Simulation summary

Compound  Space group  Case  Theory  Remark  Formation enthalpy [eV]
C1 Ga1 Nb1 Ti1  P6̄m2  Cᵢ⁰, 32-atom cell, from the pure elements  DFT-HSE06  doubtful: it includes the strain energy of another functional's geometry  2.6
In1 Y4 Zn3  R3̄m  Heᵢ⁰, 32-atom cell, from the pure elements  DFT-r2SCAN  -  2.0
La3Rh9P2  P-3m1  neutral La vacancy (site 2 of 2), 28-atom cell, from the pure elements  r2SCAN-L  doubtful: it includes the strain energy of another functional's geometry  5.5
Au4 In1  C2/m  Au_In⁰, 30-atom cell, Au-rich  DFT-r2SCAN  -  0.1